Calculated properties

Al5AsTe3Se [Imm2] / PET-OMAD-S (machine-learned potential) / formation energy per atom -0.28 eV atom⁻¹
VMoB2 [Pmc21] / GGA-PBEsol / formation energy per atom -0.74 eV atom⁻¹
SrPtIn [Pnma] / r2SCAN-L (remark: doubtful: it includes the strain energy of another functional's geometry) / formation energy per atom -0.84 eV atom⁻¹
Mg2Co4AsP3 [Amm2] / HSE / formation energy per atom -0.33 eV atom⁻¹
Ca2AgPdZn [C2/c] / HSE / formation energy per atom -0.51 eV atom⁻¹
Ba8SiGeBr8 [P-1] / GGA-PBEsol / formation energy per atom -1.74 eV atom⁻¹
V3Ru2 [P4/mmm] / vdW-DF3-opt1 (remark: doubtful: it includes the strain energy of another functional's geometry) / formation energy per atom -0.26 eV atom⁻¹
TaRhGe [Pnma] / PET-MAD-S 1.6 (machine-learned potential) / formation energy per atom -0.59 eV atom⁻¹
Ag7AuSn [Imm2] / r²SCAN / formation energy per atom -0.01 eV atom⁻¹
Hf3TiNi4Ga2Bi2 [C2] / GGA-PBEsol / formation energy per atom -0.50 eV atom⁻¹
Ga6AlBP4Sb4 [Cm] / PET-OMAD-S (machine-learned potential) / formation energy per atom -0.14 eV atom⁻¹
Si2SSe3 [Cm] / PBEsol+D3(BJ) (remark: doubtful: it includes the strain energy of another functional's geometry) / formation energy per atom -0.43 eV atom⁻¹
AgAlTe2 [Pmn21] / HSE / formation energy per atom -0.41 eV atom⁻¹
LaGa2Ge2 [P-3m1] / PET-OMat-S (machine-learned potential) / formation energy per atom -0.46 eV atom⁻¹
Ba2IrCuS6 [I4/m] / r²SCAN (remark: doubtful: it includes the strain energy of another functional's geometry) / formation energy per atom -1.07 eV atom⁻¹
gamma-tellurium dioxide / r²SCAN / formation energy per atom -1.06 eV atom⁻¹; vs experimental value: TeO2 (P41212): formation enthalpy -77.3 kcal/mol, or -1.12 eV/atom (298 K)
In4TeSe2S [P2/m] / r2SCAN+D3(BJ) / formation energy per atom -0.61 eV atom⁻¹
Ni9AgAu2C3 [P-3m1] / GGA-PBEsol / formation energy per atom 0.07 eV atom⁻¹
CsSrSbBr6 [P312] / HSE / formation energy per atom -1.57 eV atom⁻¹
Pt3CuAl6 [P3m1] / DFT-LDA (remark: doubtful: it includes the strain energy of another functional's geometry) / formation energy per atom -0.83 eV atom⁻¹
YInSe2S [Cm] / rev-vdW-DF2 / formation energy per atom -1.25 eV atom⁻¹
MgYCo2Cu2 [Imm2] / r2SCAN-L / formation energy per atom -0.19 eV atom⁻¹
Zr3Ti2N5 [I4/mmm] / PET-OMat-S (machine-learned potential) / formation energy per atom -1.75 eV atom⁻¹
InGaAl4Sb6 [Cm] / GGA-PBEsol / formation energy per atom -0.10 eV atom⁻¹
Sc4NbCo5 [P4/mmm] / PET-OMat-S (machine-learned potential) / formation energy per atom -0.30 eV atom⁻¹
strontium trisulfide [Aea2] / MS-B86bl / formation energy per atom -1.02 eV atom⁻¹
Ga2AlP2Sb [Cm] / r²SCAN / formation energy per atom -0.43 eV atom⁻¹
monoclinic VTe2 [C2/m], sheet, 1 layer / HSE06+D3(BJ) (remark: doubtful: it includes the strain energy of another functional's geometry) / formation energy per atom -0.28 eV atom⁻¹
Hf5Zn3 [P4/mmm] / r²SCAN / formation energy per atom -0.21 eV atom⁻¹
InMnI3 [C2/m] / GGA-PBEsol (remark: not the ground state) / formation energy per atom -0.51 eV atom⁻¹
KNa2GaH6 [Fm-3m] / PET-OMAD-S (machine-learned potential) / formation energy per atom 0.03 eV atom⁻¹
Ge4Se3Te [P21/m] / HSE (remark: doubtful: it includes the strain energy of another functional's geometry) / formation energy per atom -0.15 eV atom⁻¹